Crystal & Symmetry & Case & Theory & Remark & Result \\
\hline
(0001) face of hexagonal-phase La₂O₃ after hydroxylation, with OH at an areal density of 10.0 nm⁻² & - & O atom (in C5H7O2; bonded to C, and to La of the surface) of reacted acetylacetone (enol) (split into C5H7O2 (on La) and H (on O)), surface coverage 0.83 nm⁻² & r²SCAN ΔSCF on r²SCAN+rVV10 geometries & its lab check passed, but had no case like this; one of several forms of this termination; the surface is metastable, as it has a lower form; other products may be lower; a little less sure, as it converged slowly & E_B(O 1s) (adsorbate-free surface E_vac = 0, calibrated to one experimental line) 535.09 eV \\
RuAl & No. 221 & randomly placed Ti atoms on Al sites, Al-site fraction 6%, overall site fraction 2.8/100 & r²SCAN on PBEsol geometries & - & N(E_F) 0.75 states/(eV atom) \\